Computed values

am-Al₂O₃ with a surface OH concentration of 7.2 per nm², Hf atom (in C12H33HfN4; bonded to 4 N, and to O of the surface) of reacted Hf(NEtMe)4 (turned into C12H33HfN4 (with H from the slab, on O)), adsorbed at an areal density of 0.45/nm² by HSE06 ΔSCF on r²SCAN+rVV10 geometries (remark: not checked against measurements; one small patch, and a learned potential made the glass; the surface is metastable, as it has a lower form; other products may be lower; less sure for a transition metal in a compound) -> Hf 4f7/2 core-level shift (CLS) referenced to Hf coordinated by 4 N in the free Hf(NEtMe)4 molecule 0.65 eV
gas-phase silylation TiCpCl3 + Si2H6 → Ti(SiH3)CpCl2 + SiH3Cl by ωB97X-D3(BJ) -> entropy of activation at 298 K and 1 bar (singlet pathway, from separated reactants) -199.4 J/(mol K), ΔZPE‡ (singlet, relative to separated reactants) 7.5 kJ/mol
Ti-doped In₂O₃ (Ia-3, 9.5×10²⁰ cm⁻³, 3.12% of In sites substituted), ordered array of neutral impurities, 6 nearest-neighbor O, pure host's r2SCAN lattice, local symmetry 2, spin-orbit coupling neglected by LAK on r²SCAN geometries (remark: not checked against measurements) -> calculated undoped host band gap 1.913 eV
H/Si(111) (1 ML, on-top sites), ordered monolayer of the alkyne C14H26 (Si-H* + R-C≡CH → Si-CH=CHR*, R = dodecyl), Γ = 3.91 molecules nm⁻², 2/cell by rev-vdW-DF2 (remark: this kind of calculation missed its lab check; such tilts were far too large) -> average angle between the molecular tails and the surface normal 47 degrees
amorphous InGaZnO₄ with an amorphous SiO₂ overlayer, O atom (bonded to 1 Si at 1.62 Å and 1 In at 2.09 Å with an angle of 125°; 0.8 Å into the amorphous InGaZnO4 from the interface) in a stack by HSE (remark: one small model of the interface) -> net charge on O from ground-state IAO population analysis -0.89 e
amorphous InGaZn₄O₇ with an amorphous Al₂O₃ overlayer, O atom (bonded to 2 Al at 1.84 to 1.94 Å and 2 Zn at 2.04 to 2.09 Å; 3.1 Å from the defect's centre; 0.1 Å into the amorphous Al2O3 from the interface) at C on O's site with added H (charge 0; spin moment 1 μB; 1.4 Å into the amorphous InGaZn4O7 from the interface) in a stack by PBEsol ΔSCF on HSE06 geometries (remark: atoms' shifts narrowly missed their lab check; one small model of the interface; includes a wider rearrangement of the stack; a lower structure may be missing; includes this model's interface dipole) -> initial-state component of the O 1s binding-energy shift, referenced to the average peak position inside the pristine a-InGaZn₄O₇ -0.47 eV, ΔBE(O 1s), final-state component, w.r.t. avg. BE inside defect-free a-InGaZn₄O₇ 0.65 eV
dissociation of adsorbed CH₃CHC into CH₂CHC* and H* on Si-terminated Mo₃Si(110) by optB88-vdW//rev-vdW-DF2 (remark: the same calculation in rev-vdW-DF2 missed its lab check) -> barrier height from the adsorbed reactant to the transition state 1.09 eV
reaction Ta(CH3O)5(g) + 2 SiH2I2(g) → TaSi2(s) + 5 CO(g) + 15/2 H2(g) + 4 HI(g) by CCSD(T) with measured sublimation enthalpies and rev-vdW-DF2's formation energy of the solid -> heat of reaction at 298 K (ΔH) 9.34 eV
gaseous borazine⁺, doublet, cation of: borazine by ωB97X-D3(BJ) -> min. Hirshfeld spin on one NH group 0.08, Hirshfeld spin pop. per NH group (max) 0.73
gas-phase dissociation ZnH(tBu) → Zn(tBu) + H by r²SCAN-D4//ωB97X-D3(BJ) (remark: not checked against measurements) -> dissociation energy at 0 K 3.07 eV
monolayer H-MoTe2 on a polar monolayer of α-In2Se3-type Ga2S3, 1×1 on 1×1 cells, the polar layer strained to fit, the polar layer's dipole away from H-MoTe2, which lies on its sixfold side by HSE06 on r²SCAN+rVV10 geometries (remark: not checked against measurements) -> energy of the valence band top at K measured from the vacuum level above -5.218 eV, share of the VBM partial charge density in layer 1 from the bottom 0.00 %, share of the VBM partial charge density in layer 2 from the bottom 100 %, E_CBM(M) − E_vac (top side) -4.614 eV, CBM weight on layer 1 from the bottom 96 %, CBM weight on layer 2 from the bottom 4 %
otherwise hydrogen-terminated silicon (001)-(2×1) with one germanium atom just below the adsorption site, reaction Cl* + H* → HCl(g) (recombinative desorption) at the two atoms of one dimer (Si-Cl and Si-H), 2.36 nm² surface cell by ωB97M-V//r²SCAN+rVV10 (remark: not checked against measurements) -> overall reaction energy, products separated 3.17 eV
HCl-adsorbed bixbyite Y₂O₃(111) (3.1 HCl/nm², initially bare), removal of one surface atom as YCl3(g), 1.94 nm² surface cell by r²SCAN+rVV10 (remark: not checked against measurements; a rebuilt layer, which a real surface needn't reach; an upper bound) -> ΔE_removal at the most favorable site found, with any ligands drawn from the surface 8.06 eV
α-cristobalite SiO₂(101) surface with 4.9 single silanol groups per nm², surface O atom (bonded to Si, and to Mo of the adsorbate; 0.3 Å below the adsorbate-free surface's top heavy atom) beside the adsorbed product of the step O-MoCl4* + BEt3 → O-MoEtCl3* + BEt2Cl (earlier: MoCl5 binds at O-H and loses Cl as HCl), adsorbed at an areal density of 0.61/nm² by r²SCAN+rVV10 (remark: the product may have lower forms) -> bond distance R(O–Si) 1.65 Å, oxygen–molybdenum bond distance to the adsorbate 1.81 Å
Ta₂Si in I4/mcm, (101) single crystal, in-plane transport perpendicular to [111̄], fully diffuse surface scattering (p = 0) by r²SCAN + a Boltzmann size-effect model (remark: not checked against measurements; its bulk resistivity comes from a calculation that missed its lab check) -> 295 K resistivity of a square nanowire, 5 nm × 5 nm cross-section 76.1 μΩ cm, 295 K resistivity of a square nanowire, 10 nm × 10 nm cross-section 57.9 μΩ cm, 295 K resistivity of a square nanowire, 20 nm × 20 nm cross-section 48.9 μΩ cm
reaction SiClI(a) → SiCl(a) + I(a) on IrSi(011), Si termination, b < a < c axis convention by r²SCAN+rVV10//rev-vdW-DF2 (remark: not checked against measurements) -> reaction energy relative to isolated adsorbed species, without coadsorbate interactions 0.09 eV